Calculated properties

At the HSE level, hafnium germanate in C2/m, #12 (with the lattice vectors of TiGeO$_{4}$) shows a calculated band gap of 5.53 eV.

At the r²SCAN level, wurtzite AlSb in P63mc shows a calculated band gap of 1.38 eV. When AlSb (F-43m) is measured, the band gap is 1.63 eV (300 K, bulk).

According to M06-2X, rock-salt tin(II) telluride has a calculated band gap of 2.25 eV. Measurements on it find a band gap of 0.3 eV (0 K).

At the AK13 level, Mg$_{2}$Cd$_{3}$Se$_{4}$Te in Imm2, #44 shows a calculated band gap of 2.37 eV.